CoRu (#51) by DFT-r2SCAN → percent change of axes for 1 percent of volume (a) 0.30, percent change of axes for 1 percent of volume (b) 0.38, percent change of axes for 1 percent of volume (c) 0.32
Y₂Se₃ (#70) by r2SCAN+rVV10 → percent change of axes for 1 percent of volume (a) 0.40, percent change of axes for 1 percent of volume (b) 0.33, percent change of axes for 1 percent of volume (c) 0.28
SnGeO3 (R-3) by r2SCAN+rVV10 → percent change of axes for 1 percent of volume (a) 0.06, percent change of axes for 1 percent of volume (c) 0.89
BiIn2S4 (P4/nnc) by r2SCAN+rVV10 → percent change of axes for 1 percent of volume (a) 0.42, percent change of axes for 1 percent of volume (c) 0.17
double perovskite Sr₂HoNbO₆ by DFT-r2SCAN → percent change of axes for 1 percent of volume (a) 0.32, percent change of axes for 1 percent of volume (b) 0.33, percent change of axes for 1 percent of volume (c) 0.33
BaMg2P2 (P-3m1) by r2SCAN+rVV10 → percent change of axes for 1 percent of volume (a) 0.34, percent change of axes for 1 percent of volume (c) 0.31
Fe₅B₂P (#140) by DFT-r2SCAN → percent change of axes for 1 percent of volume (a) 0.31, percent change of axes for 1 percent of volume (c) 0.38
Mg₅ZnO₆ (#12) by DFT-r2SCAN → percent change of axes for 1 percent of volume (a) 0.33, percent change of axes for 1 percent of volume (b) 0.34, percent change of axes for 1 percent of volume (c) 0.33